{"formula": "SiO2(101) (α-cristobalite, 4.9 surface Cl/nm²)", "case": "bis(ethylbenzene)molybdenum adsorbed, 1.63 nm² supercell", "xc": "r2SCAN+rVV10", "adsorption-induced change in cell dipole moment, positive with the positive end outward [e Å]": 0.07, "zero-point correction to the adsorption energy, ΔE_ZPE [eV]": 0.02, "harmonic adsorption entropy at 250 °C and 1 bar [J/(mol K)]": -194}
{"formula": "aminated m-HfO2(001) slab carrying bridge-bonded NH2 (3.8 nm⁻²) and bridge-bonded OH (3.8 nm⁻²)", "case": "MoOCl4 adsorbed, 1.06 nm² supercell", "xc": "r2SCAN+rVV10", "remark": "the slab has a lower form", "adsorption-induced change in cell dipole moment, positive with the positive end outward [e Å]": -0.72, "zero-point correction to the adsorption energy, ΔE_ZPE [eV]": 0.03, "harmonic adsorption entropy at 250 °C and 1 bar [J/(mol K)]": -195}